Calculated properties

crystal	space group	system	theory	volume [Å³ per atom]
W4TaAl	Cmmm	-	PBEsol	16
AlGa2NP2	P3m1	+2% (0001) biaxial strain	TM	18
Ti3AlC2	P63/mmc	-	r2SCAN+SOC	13
HgLiAgSiS4	I-4	-	r2SCAN	21
Ni2YGeP	I4mm	-	LDA	14
Pd3La4O8	I4/mmm	-	HSE06	15
Al2Cd2ZnSe6	P1	-	PBEsol	26
ordered Hf0.5Zr0.5O2	Cmmm	-	LDA	12
In2BNP2	Cm	under uniaxial strain of -0.75% in the [001] direction	r2SCAN	17
ordered Hf0.5Ti1.5MoPt	I4mm	+2.4% (110) biaxial strain	PBEsol	16
AgTaZr	P4/nmm	-	HISS+SOC	19
ordered Sn0.4Ge0.3Si0.3	Imm2	-	PBEsol	26
CuTlO2	R-3m	-	PBEsol	15
Zn5Au	P-62m	pressurized to 7.5 GPa	r2SCAN+SOC	14
MgAu2SrGe	Imm2	-	PBEsol	22
Cu2HgSnTe2Se2	Fmm2	-	optPBE-vdW	29